Calculated properties

Calculations on a niobium interstitial in Si (charge +2, spin 3/2, about Td symmetry, nucleus: Nb with 10 Si at 2.49 to 2.79 Å, part of the defect and with the most spin) with r²SCAN on HSE06 geometries (remark: sensitive to the k-mesh) yield a ∫(ρ↑ − ρ↓) dV over the atom's Voronoi cell of 1.074 electrons.